ZnInGaO4 in R3m, H on O's site, ordered model, (1 Ga + 3 Zn)-coordinated O site, charge +1, no free-carrier scattering, 1e20 defects/cm³ by r2SCAN + T-matrix and Boltzmann transport (remark: this method missed its lab check on dopants that give free carriers; the defect's scattering is probably a little low; the real, disordered material conducts heat much less well) => mean phonon-defect scattering rate at 0.5 THz (force-constant perturbation only) 0.012 ns⁻¹, mean phonon-defect scattering rate at 1 THz (force-constant perturbation only) 0.20 ns⁻¹, mean phonon-defect scattering rate at 1.5 THz (force-constant perturbation only) 1.4 ns⁻¹, mean phonon-defect scattering rate at 2 THz (force-constant perturbation only) 15 ns⁻¹, mean phonon-defect scattering rate at 3 THz (force-constant perturbation only) 68 ns⁻¹, mean phonon-defect scattering rate at 4 THz (force-constant perturbation only) 56 ns⁻¹
SiClBr2⁺ formation from gas-phase SiHClBr2 (e⁻ + SiHClBr2 → SiClBr2⁺ + H + 2e⁻) by r2SCAN-D4//ωB97X-D3(BJ) (remark: not checked against measurements) => thermochemical onset at 0 K 11.35 eV
rocksalt MgO/CaO (110) superlattice, 3 and 1 cation planes in turn, stress-free, space group Pmmm, pseudocubic axes a ≤ b by DFT (PBEsol) (remark: the same calculation in PBEsol on the r2SCAN+rVV10 structure missed its lab check) => a-axis high-frequency permittivity ε_∞ 3.45, clamped-ion permittivity along the b axis 3.45, ε^∞_cc 3.50
Pt in place of one Al atom 2.8 Å below the Al-terminated RuAl(100) surface by rev-vdW-DF2 (remark: this method missed its lab check on pure metals) => ΔE_sub (Pt from Pt(s), Al to Al(s)) 1.63 eV, impurity segregation energy, E(this site) − E(same site type 5.8 Å deep) -0.21 eV